DFT results

BiPd (P2₁/c) by DFT-PBEsol => heat of formation -0.33 eV/atom
Pd₉Nb₂Zr (I4/mmm) by DFT-r2SCAN => magnetic moment 0.00 μB/atom
Th₂N₂Se (P3̄m1) by Boltzmann equation in r2SCAN => fractional contribution of intermode tunnelling to κ_ph at T = 300 K from the phonon Boltzmann equation in r2SCAN 0.00 %, κ_L anisotropy (max/min) at 300 K from the r²SCAN phonon BTE 2.40, lattice thermal conductivity along the least conductive direction at 300 K (BTE, r2SCAN) 7.94 W/m-K, average frequency-normalised phonon broadening at 300 K at the r2SCAN level 0.7 %, r2SCAN direction-averaged lattice thermal conductivity κ_L at 300 K 15.36 W/m-K
Zn₂GeSiN₄ (Pmn2₁) by the Wannier-Mott model (on r2SCAN's masses and permittivity) (remark: by the Wannier-Mott model) => computed exciton binding energy included in the optical gap 0.11 eV
Ga₃MnMg₂ (Cmcm) by r2SCAN+DMFT at 600 K with a fixed double counting, paramagnetic, with an assumed rate for phonons => electrical resistivity at 600 K from dynamical mean-field theory 168 μΩ-cm
InBi₃S₆ (R3m) by AMSET without the carriers' screening of phonons (r2SCAN's bands fitted to HSE06's, with spin-orbit coupling) => AMSET electron drift mobility at T = 300 K 74 cm2/V·s, (S²σ)_max (n-type, T = 300 K, AMSET) 2.7 μW/(cm K²), S (AMSET, n_e = 10¹⁹ cm⁻³, T = 300 K) -168 uV/K, zT_max (n-type, 300 K, assumed κ_lat) 0.08, AMSET electron mobility along the second-best axis at 300 K 106 cm2/V·s, 1/τ_POP (electrons, pure crystal, 300 K) 64.5 per ps
TiPbS₂ (R3̄m) by DFT-r2SCAN => average volume per atom 22.4 Å³ per atom
AgPd₇ (Fm3̄m), (111) face by DFT-r2SCAN => surface energy per unit area 1.46 J/m^2
Ga₂Hf₅C₃ (R3̄m) by Ziman's formula (on r2SCAN's electron-phonon coupling, with PBEsol's spin-orbit correction) => temperature coefficient of the phonon-limited resistivity at 300 K (r2SCAN, with any spin-orbit correction) 0.373 % per K
SnMnCa₂O₆ (P2₁/c), temperature: 300 by DFT-HSE06 (remark: without scattering by spins) => lattice thermal conductivity along the most conductive direction at 300 K from the Boltzmann transport equation with HSE06 7.05 W/m-K, direction-averaged LTC in the isotopically pure limit at 300 K (phonon BTE at the HSE06 level) 6.35 W/m-K, lattice thermal conductivity along the a axis at 300 K from the Boltzmann transport equation with HSE06 6.12 W/m-K, lattice thermal conductivity along the b axis at 300 K from the Boltzmann transport equation with HSE06 5.97 W/m-K, phonon thermal conductivity along c at 300 K from Boltzmann transport calculations with the HSE06 hybrid functional 6.19 W/m-K
ordered Zr₀.₂₅Ti₀.₇₅As (P3m1) by DFT-PBEsol => ω_log 20.7 meV, λ × mean-squared phonon energy 108 meV²
ordered Mg₀.₅Zn₀.₅Se (Pmn2₁) by derived from AMSET without the carriers' screening of phonons (r2SCAN's bands fitted to HSE06's, with spin-orbit coupling), and from the phonons' Boltzmann equation (r2SCAN) => n-type zT_max at 600 K with κ_lat extrapolated from 300 K 0.0337
VMg₄O₅ (I4/m) by DFT-r2SCAN => magnetic moment 0.00 μB/atom
NiGeF₆ (R3̄) by DFT-r2SCAN => heat of formation -2.52 eV/atom
ZrVSi (P4/nmm) by G₀W₀@r2SCAN => G0W0 quasiparticle lifetime of electrons 2 eV above the Fermi level 6.5 fs, mean free path for inelastic scattering of 2 eV electrons at the G0W0 level 1.6 nm, mean free path for inelastic scattering of 5 eV electrons at the G0W0 level 0.5 nm, inelastic lifetime τ of 2 eV holes in the G0W0 approximation 5.9 fs, hole IMFP at 2 eV (G0W0) 1.3 nm
BaTe3 (P-421m), wavelength: 980, thickness: 1500, diameter: 20, bias: 2, gap: HSE06, bands: hse06, hole mobility: 40 by HSE06, with r2SCAN's spin-orbit correction (remark: with an input set by hand) => computed photodiode band gap 1.38 eV